Simulation summary

| Compound | Symmetry | Case | Functional | Result |
|---|---|---|---|---|
| zinc blende boron phosphide | - | -2% [110] uniaxial strain | LDA | strain energy Es 5.715 meV atom⁻¹; σ (uniaxial, tension positive) -8.072 GPa |
| ScGaAl2N4 | Cmmm | +2.4% uniaxial strain along [100], other dimensions held | PBEsol | strain energy Es 7.526 meV atom⁻¹; σ (uniaxial, tension positive) 10.60 GPa |
| CaGeO₅Zr | #15 | (001) in-plane biaxial strain of +1.6% | rigid-ion Morse (force field) | strain energy Es 4.672 meV atom⁻¹; mean in-plane stress (negative in compression) 3.355 GPa |
| CdHg₄SeTe₄ | #160 | (112̄0) in-plane biaxial strain of +3% | Stillinger-Weber (force field) | strain energy Es 12.36 meV atom⁻¹; mean in-plane stress (negative in compression) 1.988 GPa |
| CGeSi₁₀ | #156 | (0001) in-plane biaxial strain of -2% | LAK | strain energy Es 11.45 meV atom⁻¹; mean in-plane stress (negative in compression) -4.953 GPa |
| C₂SiZr | #186 | (0001) in-plane biaxial strain of -0.75% | r²SCAN | strain energy Es 1.600 meV atom⁻¹; mean in-plane stress (negative in compression) -2.530 GPa |
| Br₂LiRb | #71 | +1.5% [100] uniaxial strain, lateral dimensions fixed | r2SCAN+SOC | strain energy Es 0.654 meV atom⁻¹; σ (uniaxial, tension positive) 0.437 GPa |
| antiperovskite OPbSr₃ | #221 | (110) in-plane biaxial strain of +2%, no out-of-plane cell relaxation | r2SCAN+rVV10 | strain energy Es 7.939 meV atom⁻¹; mean in-plane stress (negative in compression) 2.250 GPa |
| Mg2Cd3Se5 | I-4m2 | +0.5% biaxial strain in the (001) plane | PBEsol+D3 | strain energy Es 0.154 meV atom⁻¹; mean in-plane stress (negative in compression) 0.178 GPa |
| calcium peroxide | #33 | (001) in-plane biaxial strain of -1% | PBEsol | strain energy Es 1.278 meV atom⁻¹; mean in-plane stress (negative in compression) -1.688 GPa |
| Al₂InN₃ | #156 | +3% [0001] uniaxial strain | MACE-MPA-0 (machine-learned potential) | strain energy Es 11.63 meV atom⁻¹; σ (uniaxial, tension positive) 10.11 GPa |
| AgCaSi₂Zn | #119 | (001) in-plane biaxial strain of +1.5% | PET-OMat-S (machine-learned potential) | strain energy Es 3.174 meV atom⁻¹; mean in-plane stress (negative in compression) 1.746 GPa |
| B3 aluminum antimonide | - | -1% [111] uniaxial strain | PBEsol | strain energy Es 0.851 meV atom⁻¹; σ (uniaxial, tension positive) -0.900 GPa |
| 1T-tin diselenide | - | +1% [0001] uniaxial strain | rev-vdW-DF2 | strain energy Es 0.156 meV atom⁻¹; σ (uniaxial, tension positive) 0.229 GPa |
| PdTa | #129 | +1.6% [100] uniaxial strain, lateral dimensions fixed | SevenNet-0 (machine-learned potential) | strain energy Es 2.848 meV atom⁻¹; σ (uniaxial, tension positive) 3.368 GPa |
| Al₂GaLu₂N₅ | #166 | -3.6% [11̄00] uniaxial strain, lateral dimensions fixed | PBEsol | strain energy Es 18.30 meV atom⁻¹; σ (uniaxial, tension positive) -16.11 GPa |
| CdSe₂Te₂Zn₃ | #8 | (001) in-plane biaxial strain of +3.6% | PET-MAD-S 1.6+D3(BJ) (machine-learned potential) | strain energy Es 15.72 meV atom⁻¹; mean in-plane stress (negative in compression) 2.546 GPa |
| CsCl-type AuMg | - | (001) in-plane biaxial strain of +2.25% | MACE-MPA-0 (machine-learned potential) | strain energy Es 3.543 meV atom⁻¹; mean in-plane stress (negative in compression) 1.402 GPa |
| two-layer pseudowollastonite (calcium metasilicate) | #15 | +2.4% [001] uniaxial strain, lateral dimensions fixed | PET-MAD-S 1.6+D3(BJ) (machine-learned potential) | strain energy Es 3.845 meV atom⁻¹; σ (uniaxial, tension positive) 3.897 GPa |
| Ag₃FO₄S | #215 | -3% [110] uniaxial strain, lateral dimensions fixed | r2SCAN+D4 | strain energy Es 3.707 meV atom⁻¹; σ (uniaxial, tension positive) -3.031 GPa |
| rock salt barium oxide | #225 | (001) in-plane biaxial strain of -2.4% | LDA | strain energy Es 14.58 meV atom⁻¹; mean in-plane stress (negative in compression) -4.925 GPa |
| A15 vanadium-gallium | - | strained +1.8% in shear between [110] and [001] | PET-MAD-S 1.6 (machine-learned potential) | strain energy Es 0.570 meV atom⁻¹; τ 0.742 GPa |
| matlockite-type BaFCl | P4/nmm | +3.6% shear strain between [001] and [110] | vdW-DF-cx | strain energy Es 1.712 meV atom⁻¹; τ 0.681 GPa |
| As₃Ga₅InSb₃ | #156 | (0001) in-plane biaxial strain of +2.4% | r²SCAN | strain energy Es 11.82 meV atom⁻¹; mean in-plane stress (negative in compression) 2.827 GPa |
| AlGaIn₂P₂Sb₂ | #8 | (010) in-plane biaxial strain of -1.6% | r²SCAN | strain energy Es 5.619 meV atom⁻¹; mean in-plane stress (negative in compression) -2.098 GPa |
| Al₃Fe₂Ga | #5 | (001) in-plane biaxial strain of +1% | PBEsol | strain energy Es 2.436 meV atom⁻¹; mean in-plane stress (negative in compression) 3.036 GPa |
| Al₂GaInN₄ | #82 | (001) in-plane biaxial strain of -1.5% | CHGNet 0.3.0 (machine-learned potential) | strain energy Es 3.224 meV atom⁻¹; mean in-plane stress (negative in compression) -2.798 GPa |
| Al₃Mn₄Si | #123 | (001) in-plane biaxial strain of +2.25% | MACE-MPA-0 (machine-learned potential) | strain energy Es 1.932 meV atom⁻¹; mean in-plane stress (negative in compression) 0.624 GPa |
| AsB₄N₂P | #160 | +0.8% [112̄0] uniaxial strain | SevenNet-l3i5 (machine-learned potential) | strain energy Es 0.269 meV atom⁻¹; σ (uniaxial, tension positive) 1.241 GPa |
| Cu2CdSiS2Te2 | C2 | +1% uniaxial strain along [001] | BEEF-vdW | strain energy Es 0.283 meV atom⁻¹; σ (uniaxial, tension positive) 0.406 GPa |
| AsIn₄NPSb | #8 | +1.5% [010] uniaxial strain, lateral dimensions fixed | r²SCAN | strain energy Es 1.961 meV atom⁻¹; σ (uniaxial, tension positive) 1.630 GPa |
| double perovskite Ba₂O₆SbSc | - | (001) in-plane biaxial strain of +1.5% | N12 | strain energy Es 5.414 meV atom⁻¹; mean in-plane stress (negative in compression) 4.304 GPa |